{"formula": "rocksalt lanthanum monoxide", "lab value": "band gap 0 eV (NaCl type, metallic, no gap)", "xc": "r²SCAN+rVV10", "calculated band gap E_g [eV]": 0.00}